Calculated properties

* triclinic Cs$_{2}$GeSe$_{4}$ (P$\bar{1}$), neutral cesium monovacancy ($\mathrm{V_{Cs}}$) (site 2 of 2), relative to the pure elements, supercell of 28 atoms: optB86b-vdW (remark: doubtful: it includes the strain energy of another functional's geometry) formation energy E$_{f}$ 3.8 eV
* ZrTi3V8 (P3m1), Fe substituting for V (site 1 of 4), 1 in 24: HSE06 substitution energy E$_{sub}$ -0.1 eV
* RuCoPbO6 (P312), (11-20) surface, 5.0 Å film: PBEsol conduction band minimum below the vacuum level 5.5 eV
* rhombohedral RhNiCu$_{2}$ (R$\bar{3}$m), neutral nickel monovacancy ($\mathrm{V_{Ni}}$), relative to the pure elements, supercell of 36 atoms: SevenNet-l3i5 (machine-learned potential) formation energy E$_{f}$ 1.4 eV
* HfRuGa (P-62m): SevenNet-l3i5 (machine-learned potential) G$_{Hill}$ 30.31 GPa, Young's modulus (Voigt–Reuss–Hill average) 86.19 GPa, elastic constant C$_{11}$ 224.9 GPa, elastic constant C$_{12}$ 172.8 GPa, elastic constant C$_{13}$ 162.8 GPa, elastic constant C$_{33}$ 210.6 GPa
* tetragonal WGe$_{2}$ (I4/mmm): HISS electronic density of states near the Fermi level (within about 0.4 eV) 0.121 states/eV per atom
* orthorhombic YGaAlN$_{3}$ (Imm2): PBEsol highest Gamma-point phonon wavenumber of the calculated cell 678.0 cm^-1
* Ag4Al5 (P-1): HSE12 calculated electronic band gap 0.0 eV
* orthorhombic CsAlSe$_{2}$ (Ama2): r2SCAN calculated electronic band gap 3.3 eV
* In3Al2P2As3 (Imm2), (100) surface, 4.1 Å film: r2SCAN conduction band minimum below the vacuum level 3.5 eV
* cubic NbCoNiAl (F$\bar{4}$3m), (110) facet, 10.4 Å thick: HSE06 (remark: doubtful: it includes the strain energy of another functional's geometry) specific surface energy 2.3 J m-2
* rhombohedral LiInPb$_{2}$O$_{6}$ (R3), neutral indium-on-lead antisite defect ($\mathrm{In_{Pb}}$) (site 2 of 2), 30 atoms/cell: PBEsol net magnetic moment of the simulation cell (spin only) 1 Bohr magnetons, maximum atom-resolved spin moment 0.117 Bohr magnetons
* hexagonal Mn$_{2}$AuC (P6$_{3}$/mmc), neutral gold monovacancy ($\mathrm{V_{Au}}$), relative to the pure elements, supercell of 32 atoms: PBEsol formation energy E$_{f}$ 1.7 eV
* WC-type TaN, chlorine substitutional on nitrogen ($\mathrm{Cl_{N}}$), sublattice concentration 1/18: HSE06 electronic density of states near the Fermi level (within about 0.4 eV) 0.109 states/eV per atom
* tetragonal La$_{6}$Sn$_{3}$O$_{2}$ (I4/mmm), (101) facet, 9.5 Å thick: r2SCAN electronic density of states near the Fermi level (within about 0.2 eV) 0.794 states/eV per atom
* trigonal Ti$_{10}$Sn$_{7}$ (P$\bar{3}$1m), vanadium substitutional on titanium (14-fold site), sublattice concentration 1/20: PBEsol electronic density of states near the Fermi level (within about 0.4 eV) 0.857 states/eV per atom
* tetragonal V$_{2}$NbTa$_{2}$C$_{5}$ (I4/mmm): r2SCAN+SOC cell volume per atom 10 A^3/atom
* cubic Ba$_{4}$As$_{2}$S (Fd$\bar{3}$m): PBEsol calculated electronic band gap 0.8 eV
* monoclinic CdGa$_{2}$Se$_{2}$Te$_{2}$ (C2), bismuth substitutional on tellurium ($\mathrm{Bi_{Te}}$), sublattice concentration 1/10: HSE06 calculated largest gap near E$_{F}$ 0.838 eV, calculated occupied-unoccupied gap 0.838 eV, net magnetic moment of the simulation cell (spin only) 1 Bohr magnetons, maximum atom-resolved spin moment 0.298 Bohr magnetons
* Ba3Sb2P (P-62m): PBEsol ΔE$_{f}$ -1.0 eV/atom
* orthorhombic K$_{3}$NbSe$_{2}$Te$_{2}$ (Fmm2), neutral niobium monovacancy ($\mathrm{V_{Nb}}$), 32 atoms/cell: r2SCAN largest host-atom relaxation distance 3.084 Å
* rhombohedral CrCl$_{3}$, free-standing 2D crystal, 1L: HSE06 magnetization M 0.8 Bohr magnetons per atom
* trigonal LaRuSbO$_{6}$ (P312), bismuth substitutional on ruthenium ($\mathrm{Bi_{Ru}}$), sublattice concentration 1/6: r2SCAN calculated occupied-unoccupied gap 0.000 eV
* orthorhombic RhNi$_{5}$In$_{3}$Sn$_{3}$ (Pmm2), neutral indium monovacancy ($\mathrm{V_{In}}$) (next to 3 In and 6 Ni), 24 atoms/cell: r2SCAN electronic density of states near the Fermi level (within about 0.4 eV) 0.509 states/eV per atom